Calculated properties

According to the study of doping limits (r2SCAN, against HSE06's band edges), CsErO2 [No. 194] has a VBM-referenced Fermi energy at the hole-doping limit of 0.36 eV and an EC − EF at the n-type doping limit of 1.06 eV.

According to the study of doping limits (r2SCAN, against HSE06's band edges), TiSi17N24 [No. 6] has a VBM-referenced Fermi energy at the hole-doping limit of -0.10 eV.

At the the study of doping limits (r2SCAN, against HSE06's band edges) level, zinc silicon diphosphide [No. 33] shows a VBM-referenced Fermi energy at the hole-doping limit of -0.05 eV, an EC − EF at the n-type doping limit of 0.16 eV and a larger of the n-type and p-type doping limits of 0.16 eV.

At the the study of doping limits (r2SCAN+rVV10, against HSE06's band edges) level, ordered Sn0.1Ge0.9 [No. 119] shows a VBM-referenced Fermi energy at the hole-doping limit of -1.45 eV and an EC − EF at the n-type doping limit of -0.46 eV.

According to the study of doping limits (r2SCAN, against HSE06's band edges), Ta12MoO33 [No. 5] has a VBM-referenced Fermi energy at the hole-doping limit of 1.53 eV.

At the the study of doping limits (r2SCAN, against HSE06's band edges) level, K2PdSe2 [Immm] shows a VBM-referenced Fermi energy at the hole-doping limit of -0.93 eV and an EC − EF at the n-type doping limit of -0.34 eV.

At the the study of doping limits (r2SCAN+rVV10, against HSE06's band edges) level, CaTbAlTe4 [Pnma] shows a VBM-referenced Fermi energy at the hole-doping limit of 0.83 eV, an EC − EF at the n-type doping limit of 0.65 eV and a min(n-type doping limit below CBM, p-type doping limit above VBM) of 0.65 eV.

At the the study of doping limits (r2SCAN+rVV10, against HSE06's band edges) level, SbP3N6 [No. 215] shows a VBM-referenced Fermi energy at the hole-doping limit of 1.80 eV, an EC − EF at the n-type doping limit of 0.95 eV and a larger of the n-type and p-type doping limits of 1.80 eV.

At the the study of doping limits (r2SCAN, against HSE06's band edges) level, sodium metagallate [No. 33] shows a VBM-referenced Fermi energy at the hole-doping limit of 1.10 eV and an EC − EF at the n-type doping limit of -0.93 eV.

According to the study of doping limits (r2SCAN+rVV10, against HSE06's band edges), ordered NaAlSiTeSe2.5S0.5 [No. 1] has a VBM-referenced Fermi energy at the hole-doping limit of 1.12 eV, an EC − EF at the n-type doping limit of 0.94 eV and a min(n-type doping limit below CBM, p-type doping limit above VBM) of 0.94 eV.

According to the study of doping limits (r2SCAN, against HSE06's band edges), BaZnAsF [No. 129] has a VBM-referenced Fermi energy at the hole-doping limit of -0.61 eV and an EC − EF at the n-type doping limit of -0.30 eV.

At the the study of doping limits (r2SCAN, against HSE06's band edges) level, In3Ga4Al5As12 [No. 82] shows a VBM-referenced Fermi energy at the hole-doping limit of -0.40 eV and an EC − EF at the n-type doping limit of -0.34 eV.

At the the study of doping limits (r2SCAN, against HSE06's band edges) level, Sc2S3 [Pnma] shows a VBM-referenced Fermi energy at the hole-doping limit of 0.33 eV and an EC − EF at the n-type doping limit of -0.33 eV.

According to the study of doping limits (r2SCAN, against HSE06's band edges), Nd2GaIrO6 [No. 14] has a VBM-referenced Fermi energy at the hole-doping limit of -1.57 eV and an EC − EF at the n-type doping limit of 2.08 eV.

At the the study of doping limits (r2SCAN, against HSE06's band edges) level, ordered In1.5Ga0.5O3 [No. 146] shows a VBM-referenced Fermi energy at the hole-doping limit of 1.23 eV and an EC − EF at the n-type doping limit of -1.59 eV.

According to the study of doping limits (r2SCAN, against HSE06's band edges), CdInAlO4 [P4122] has a VBM-referenced Fermi energy at the hole-doping limit of 1.81 eV and an EC − EF at the n-type doping limit of -0.27 eV.

At the the study of doping limits (r2SCAN, against HSE06's band edges) level, SiC [Pbam] shows a VBM-referenced Fermi energy at the hole-doping limit of -0.59 eV and an EC − EF at the n-type doping limit of -0.86 eV.

According to the study of doping limits (r2SCAN+rVV10, against HSE06's band edges), Al7Sb3Te7 [No. 146] has a VBM-referenced Fermi energy at the hole-doping limit of 0.88 eV.

At the the study of doping limits (r2SCAN, against HSE06's band edges) level, N-diniobium pentoxide [No. 12] shows a VBM-referenced Fermi energy at the hole-doping limit of 2.00 eV.

According to the study of doping limits (r2SCAN, against HSE06's band edges), BaBi2O6 [No. 162] has a VBM-referenced Fermi energy at the hole-doping limit of 1.31 eV and an EC − EF at the n-type doping limit of -1.14 eV.

According to the study of doping limits (r2SCAN+rVV10, against HSE06's band edges), Li4GeTeSe3 [Pmn21] has a VBM-referenced Fermi energy at the hole-doping limit of 0.78 eV, an EC − EF at the n-type doping limit of 0.59 eV and a min(n-type doping limit below CBM, p-type doping limit above VBM) of 0.59 eV.

At the the study of doping limits (r2SCAN, against HSE06's band edges) level, Mg9In14GeS32 [No. 160] shows a VBM-referenced Fermi energy at the hole-doping limit of 1.29 eV and an EC − EF at the n-type doping limit of 0.73 eV.

At the the study of doping limits (r2SCAN, against HSE06's band edges) level, Y4O5Te [No. 164] shows a VBM-referenced Fermi energy at the hole-doping limit of -1.12 eV and an EC − EF at the n-type doping limit of -0.11 eV.

According to the study of doping limits (r2SCAN+rVV10, against HSE06's band edges), ZnBeSe2 [No. 115] has a VBM-referenced Fermi energy at the hole-doping limit of -0.58 eV and an EC − EF at the n-type doping limit of 1.04 eV.